an anatase cell of 16 TiO₂ units with 1 Zn and 2 Ta occupying Ti positions (stress-free P-4m2 cell, most stable atomic arrangement found) was studied in r2SCAN+rVV10 (remark: not checked against measurements), where its O contribution to the valence band maximum equals 0.68, its Zn contribution to the valence band maximum equals 0.23, its Ta contribution to the valence band maximum equals 0.06 and its fraction of Ti character at the bottom of the conduction band equals 0.97.
a rutile cell of 16 TiO₂ formula units in which 1 Ga and 1 P occupy Ti sites (most stable of the configurations tested, unstressed, P1 space group) was studied in r2SCAN+rVV10 (remark: not checked against measurements; the rutile cell can't hold a distortion that may lower it), where its O contribution to the valence band maximum equals 0.97, its fraction of Ti character at the bottom of the conduction band equals 0.95 and its fraction of O character at the bottom of the conduction band equals 0.05.